compound, space group, system, theory, remark, "nearest-neighbour Cl–Al distance, charge state +4 [Å]"
monoclinic ordered Sc₀.₁₂₅Al₀.₈₇₅N, Cm, "chlorine interstitial, chemically ordered alloy", DD-RSH-CAM, the guest may have taken a host atom's site; this charge state isn't settled, 2.30